HSE06 run on LaFeTeO₆ (P312) finished: maximum on-site magnetic moment = 4.05 μB, spontaneous magnetization = 0.00 T, min(E_non-FM) − E_FM = -1 meV per magnetic atom